According to r2SCAN+rVV10, Ca3Tl5 in Cmcm has an atomic volume of 27.9 A^3/atom.
According to r2SCAN+rVV10 with independent particles and HSE06's gap, LiScCl4 in P2/m has a high-frequency dielectric constant ε_∞ in the independent-particle approximation of 3.29, a ν_d of 31.2, a polarization anisotropy of the absorption onset of 0.81 eV and an α at λ = 589 nm of 0.00 per μm.
According to DFT (r2SCAN), NbFeIr2 in P4/mmm has a formation energy of -0.39 eV atom⁻¹.
At the r2SCAN+rVV10 level, CsBiSb in C2/m shows an atomic volume of 41.4 A^3/atom.